Formula	Case	Theory	Remark	(0/-2) charge transition level above the a-La2O3 VBM [eV]
near-interface O vacancy with added NH, for a-La2O3 on a-SiO2	0.5 angstroms inside the La2O3 (amorphous) from interface 1	HISS	one site in one model; the glass itself may hold the carrier; the passivant doesn't stay bonded at the defect; includes a wider rearrangement of the stack; its depth differs with its charge; the same calculation in HSE06 missed its lab check	4.71